Within r²SCAN+SOC, a (10-11) slab of rhombohedral VW8Mo4 (R-3m) (11.4 Å slab) (remark: doubtful: it includes the strain energy of another functional's geometry) is found to have a γ_surf of 3.75 J m⁻².
Within mBEEF, the (100) surface of BaAg2SnS2Se2 (C2) (12.3 Å film) (remark: doubtful: it includes the strain energy of another functional's geometry) is found to have a γ_surf of 0.20 J m⁻².
Within HSE06, a (001) slab of tetragonal AuAg4 (I4/mmm) (10.3 Å slab) (remark: doubtful: it includes the strain energy of another functional's geometry) is found to have a γ_surf of 0.84 J m⁻².
A (001) slab of orthorhombic ZrMoSi (Pnma) (12.3 Å slab) was studied in GGA-PBEsol, where its γ_surf equals 2.62 J m⁻².
Within GGA-PBEsol, a (100) slab of monoclinic PtPd6Ag2 (C2/m) (16.6 Å slab) is found to have a γ_surf of 1.70 J m⁻².
Within MACE-MPA-0 (machine-learned potential), a (110) slab of tetragonal HfZr2Cu (P4/mmm) (4.4 Å slab) is found to have a γ_surf of 1.49 J m⁻².
The (110) surface of ScRuNiZn (F-43m) (8.6 Å film) was studied in SevenNet-0 (machine-learned potential), where its γ_surf equals 1.37 J m⁻².
Within GGA-PBEsol, a (100) slab of tetragonal Pd6CuAs (I4/mmm) (6.1 Å slab) is found to have a γ_surf of 1.57 J m⁻².